Calculated properties

[DFT-PBEsol] Pd2SmLiP2 in P-3m1, under uniaxial strain of +1.2% in the [1-100] direction: magnetic moment = 0.92 μB per atom
[DFT (r2SCAN)] PtNi3Pd8 in P1: magnetic moment = 0.49 μB per atom
[hybrid DFT (HSE06)] AlB2-type PuB2 in P6/mmm, +2% uniaxial strain along [0001] (remark: not the ground state): magnetic moment = 1.56 μB per atom
[OFR2] AlPtCoMn in F-43m: magnetic moment = 1.25 μB per atom
[DFT (r2SCAN)] Ag2Mn3 in I4/mmm: magnetic moment = 2.35 μB per atom
[PBEsol+SOC] MnIr in P4/mmm, +0.5% biaxial strain parallel to (001): magnetic moment = 0.00 μB per atom
[OFR2] triiron aluminide (Fe3Al) in I4/mmm, -1% biaxial strain parallel to (001): magnetic moment = 1.51 μB per atom [lab value: unstrained Fe3Al (Fm-3m): saturation moment per atom 1.3 μB]
[DFT (LDA)] GaRhRuMn in R3m: magnetic moment = 0.00 μB per atom